First-principles data

[r2SCAN] MgRhSn₂ (#63): net magnetic moment μ = 0.00 μB/atom
[r2SCAN] LuMg₂ (#129): E_form = -0.03 eV atom⁻¹
[r2SCAN] Ir2Si3S3 (R-3), neutral Ir vacancy, Ir-rich: E_form = 4.72 eV
[r2SCAN] PtCr₂O₆ (#136), (101) surface plane: vacuum work function = 6.35 eV
[r2SCAN+U] Co2TeO6 (P-31m): incompressibility = 258 GPa
[r2SCAN] Fe₂ZrGa (#225) (remark: the magnetic order is undecided): net magnetic moment μ = 1.18 μB/atom
[r2SCAN] Sr₂Pd₆Si (#166), (101̄1) surface plane: surface energy σ = 1.07 J m⁻²
[r2SCAN] Ti₅Os₄ (#164), point defect Oᵢ: binding energy (BE) of one additional O atom = 2.40 eV, excess volume of the cell with one added O atom over the pristine cell = 8.4 Å³, Δμ_tot of the cell upon incorporation of a single O atom = 0.00 μB
[r2SCAN] Cu₃PSe₃S (#8): incompressibility = 76 GPa
[HSE06] Sr₂GeO₄ (strontium orthogermanate) (#70): computed Eg = 5.23 eV
[r2SCAN+rVV10] WMoSe₂S₂ (#187): E_form = -0.81 eV atom⁻¹
[HSE06] AgNb2Se4 (Cm): computed Eg = 0.00 eV
[r2SCAN] TiTaO₄ (#109), (100) surface plane: r2SCAN molecular adsorption energy of CH₄ = -0.24 eV
[the study of a defect in HSE06 (with r2SCAN's lattice and size correction)] Cu₂BeSiTe₄ (#82), point defect Ta_{Si}: HSE06 depth of the Ta donor level below the CBM = 0.98 eV, EA − E_VBM of the defect (HSE06) = 1.10 eV, HSE06 energy separation between the deepest defect level and the nearest band edge = 0.48 eV
[r2SCAN+rVV10] LiCa₃AlAs₂Se₂ (#14): computed minimum vertical gap between the valence and conduction bands = 1.81 eV
[r2SCAN+rVV10] KInSb₂ (#136): E_form = -0.38 eV atom⁻¹